| Formula | Case | Functional | Remark | Energy relative to the polar Pca21 film [meV per formula unit] |
|---|---|---|---|---|
| gadolinium-doped Hf₀.₅Zr₀.₅O₂, monoclinic P21/c polymorph, 12.5% cation-site substitution, 3.12% of O sites vacant as compensation | εxx = εyy = -2% referred to the polar phase's (001) plane, this phase's own lowest-energy orientation, one SQS realization, Hf₁₄Zr₁₄Gd₄O₆₂ | r²SCAN | not checked against measurements | -11.3 |
| m-ZrO₂ (P21/c) | coherent with the (011) plane of the polar phase at -1% biaxial strain, in its own most stable orientation | r2SCAN+rVV10 | not checked against measurements | 18.0 |
| polar Pca2₁ HfO₂ containing Y on 12.5% of cation sites together with compensating O-site vacancies on 3.12% of O sites | εxx = εyy = 0% referred to the polar phase's (111) plane, this phase's own lowest-energy orientation, one SQS realization, Hf₂₈Y₄O₆₂ | r2SCAN+rVV10 | not checked against measurements | 0.0 |
| polar Pca2₁ HfO₂ containing Al on 12.5% of cation sites together with compensating O-site vacancies on 3.12% of O sites | εxx = εyy = -2% referred to the polar phase's (001) plane, this phase's own lowest-energy orientation, one SQS realization, Hf₂₈Al₄O₆₂ | LDA | not checked against measurements; a more distorted form of the stress-free polar phase is lower | -13.0 |
| Ce-substituted Hf₀.₅Zr₀.₅O₂ (monoclinic, P21/c) with a Ce cation fraction of 12.5% | εxx = εyy = +2% referred to the polar phase's (111) plane, this phase's own lowest-energy orientation, one SQS realization, Hf₁₄Zr₁₄Ce₄O₆₄ | HSE06 on r2SCAN+rVV10 geometries | not checked against measurements | 5.8 |
| orthorhombic antipolar HfO₂ (space group No. 61, Pbca) containing barium on 6.25% of its cation sites and charge-balancing oxygen vacancies on 3.12% of its O sites | εxx = εyy = +2% referred to the polar phase's (111) plane, this phase's own lowest-energy orientation, one SQS realization, Hf₃₀Ba₂O₆₂ | LDA | not checked against measurements | -10.5 |
| lanthanum-doped ZrO₂, monoclinic P21/c polymorph, 6.25% cation-site substitution, 1.56% of O sites vacant as compensation | εxx = εyy = +2% referred to the polar phase's (001) plane, this phase's own lowest-energy orientation, one SQS realization, Zr₃₀La₂O₆₃ | HSE06 on r2SCAN+rVV10 geometries | not checked against measurements | -66.8 |
| titanium-doped HfO₂, antipolar orthorhombic phase (Pbca), dopant concentration 6.25% of cation sites | εxx = εyy = -2% referred to the polar phase's (111) plane, this phase's own lowest-energy orientation, one SQS realization, Hf₃₀Ti₂O₆₄ | LDA | not checked against measurements | -25.5 |
| polar Pca2₁ Hf₀.₅Zr₀.₅O₂ containing Sr on 3.12% of cation sites together with compensating O-site vacancies on 1.56% of O sites | εxx = εyy = -3% referred to the polar phase's (001) plane, this phase's own lowest-energy orientation, one SQS realization, Zr₁₆Hf₁₅SrO₆₃ | HSE06 on r2SCAN+rVV10 geometries | not checked against measurements | -63.6 |
| polar orthorhombic (Pca21) HfO2 with N on 3.12% of the anion sites and compensating vacancies on 1.56% of the O sites | clamped to the polar phase's (001) plane at -2% biaxial strain, in its own lowest orientation, Hf32O61N2 cell | PBEsol | not checked against measurements | -26.1 |
| Y-doped, O-deficient tetragonal Hf₀.₅Zr₀.₅O₂ (P42/nmc) with Y on 12.5% of cation sites and compensating vacancies on 3.12% of O sites | εxx = εyy = -2% referred to the polar phase's (111) plane, this phase's own lowest-energy orientation, one SQS realization, Hf₁₄Zr₁₄Y₄O₆₂ | LDA | the same calculation in r2SCAN+rVV10 missed its lab check | -41.9 |
| orthorhombic antipolar HfO₂ (space group No. 61, Pbca) containing yttrium on 6.25% of its cation sites and charge-balancing oxygen vacancies on 1.56% of its O sites | εxx = εyy = -1% referred to the polar phase's (001) plane, this phase's own lowest-energy orientation, one SQS realization, Hf₃₀Y₂O₆₃ | PBEsol | not checked against measurements | -14.0 |
| Sr-doped, O-deficient tetragonal ZrO₂ (P42/nmc) with Sr on 6.25% of cation sites and compensating vacancies on 3.12% of O sites | εxx = εyy = -2% referred to the polar phase's (111) plane, this phase's own lowest-energy orientation, one SQS realization, Zr₃₀Sr₂O₆₂ | PBEsol | the same calculation in r2SCAN+rVV10 missed its lab check | -30.1 |
| orthorhombic antipolar HfO₂ (space group No. 61, Pbca) containing lanthanum on 6.25% of its cation sites and charge-balancing oxygen vacancies on 1.56% of its O sites | εxx = εyy = +2% referred to the polar phase's (001) plane, this phase's own lowest-energy orientation, one SQS realization, Hf₃₀La₂O₆₃ | LDA | not checked against measurements | -22.6 |
| titanium-doped HfO₂, antipolar orthorhombic phase (Pbca), dopant concentration 12.5% of cation sites | εxx = εyy = -2% referred to the polar phase's (001) plane, this phase's own lowest-energy orientation, one SQS realization, Hf₂₈Ti₄O₆₄ | LDA | not checked against measurements | -43.4 |
| antipolar orthorhombic (Pbca) ZrO2 with Gd on 12.5% of the cation sites and compensating vacancies on 3.12% of the O sites | clamped to the polar phase's (111) plane at 0% biaxial strain, in its own lowest orientation, one quasi-random Zr28Gd4O62 cell | r2SCAN+rVV10 | not checked against measurements; a more distorted form of the stress-free polar phase is lower | -17.6 |
| Sc-doped, O-deficient tetragonal HfO₂ (P42/nmc) with Sc on 12.5% of cation sites and compensating vacancies on 3.12% of O sites | εxx = εyy = -2% referred to the polar phase's (001) plane, this phase's own lowest-energy orientation, one SQS realization, Hf₂₈Sc₄O₆₂ | LDA | the same calculation in r2SCAN+rVV10 missed its lab check | -12.5 |
| Hf₀.₅Zr₀.₅O₂ (T phase, P42/nmc symmetry) | εxx = εyy = -2% referred to the polar phase's (101) plane, this phase's own lowest-energy orientation, one SQS realization, Hf₁₆Zr₁₆O₆₄ | HSE06 on r2SCAN+rVV10 geometries | the same calculation in r2SCAN+rVV10 missed its lab check | 50.5 |
| HfO₂, tetragonal, S.G. P42/nmc, cation sites 6.25% Al and 6.25% Ta | εxx = εyy = -2% referred to the polar phase's (001) plane, this phase's own lowest-energy orientation, one SQS realization, Hf₂₈Al₂Ta₂O₆₄ | r2SCAN+rVV10 | this method missed its lab check; the tetragonal cell is distorted, and is tetragonal only on average | 22.5 |
| O-deficient antipolar orthorhombic (Pbca) ZrO₂ with 1.56% of the O sites vacant, uncompensated | in-plane lattice fixed to that of the (111)-oriented polar phase under -2% biaxial strain, own lowest-energy orientation, Zr₃₂O₆₃ supercell | PBEsol | not checked against measurements | -18.6 |
| (Y, Ta) co-doped monoclinic HfO₂ (P21/c) with 6.25% Y and 6.25% Ta on the cation sites | εxx = εyy = +2% referred to the polar phase's (001) plane, this phase's own lowest-energy orientation, one SQS realization, Hf₂₈Y₂Ta₂O₆₄ | HSE06 on r2SCAN+rVV10 geometries | not checked against measurements | -87.7 |
| polar orthorhombic (Pca21) Hf0.5Zr0.5O2 with Ba on 3.12% of the cation sites and compensating vacancies on 1.56% of the O sites | clamped to the polar phase's (111) plane at +3% biaxial strain, in its own lowest orientation, one quasi-random Zr16Hf15BaO63 cell | r2SCAN+rVV10 | not checked against measurements | 0.0 |
| t-phase HfO₂ (space group P42/nmc) with 12.5 cation% Ce | εxx = εyy = -2% referred to the polar phase's (001) plane, this phase's own lowest-energy orientation, one SQS realization, Hf₂₈Ce₄O₆₄ | r²SCAN | the same calculation in r2SCAN+rVV10 missed its lab check; the tetragonal cell is distorted, and is tetragonal only on average | 37.1 |
| orthorhombic antipolar ZrO₂ (space group No. 61, Pbca) containing gallium on 6.25% of its cation sites and charge-balancing oxygen vacancies on 1.56% of its O sites | εxx = εyy = -3% referred to the polar phase's (001) plane, this phase's own lowest-energy orientation, one SQS realization, Zr₃₀Ga₂O₆₃ | r2SCAN+rVV10 | not checked against measurements | -64.4 |